With LDA, we obtain for CoGe2 (space group Cmce) (-1.5% biaxial strain in the (100) plane) a density of states within about 0.4 eV of the Fermi energy of 0.435 states/eV per atom, a strain energy of 5.798 meV atom⁻¹ and an average of the two in-plane principal stresses (tension taken as positive) of -4.687 GPa.

Calculations on trigonal Nb2W intermetallic (space group P-3m1, no. 164) with r²SCAN yield a density of states within about 0.4 eV of the Fermi energy of 0.919 states/eV per atom and a maximum zone-centre vibrational frequency of the computational cell of 253.0 cm-1.

With r2SCAN+SOC, we obtain for cubic Ti3AlCo4 intermetallic (space group Im-3m, no. 229) a density of states within about 0.4 eV of the Fermi energy of 0.461 states/eV per atom, a largest local magnetic moment (spin contribution) of 1.162 μB and a largest absolute orbital contribution to an atom's magnetic moment of 0.030 μB.

Calculations on trigonal Ru2CuAl9 intermetallic (space group P-3m1, no. 164) with GGA-PBEsol yield a density of states within about 0.4 eV of the Fermi energy of 0.355 states/eV per atom, a Hill shear modulus of 63.99 GPa, a Young's modulus E in the Hill approximation of 166.2 GPa, an elastic constant C11 of 239.0 GPa, an elastic constant C12 of 101.3 GPa and an elastic constant C13 of 87.14 GPa.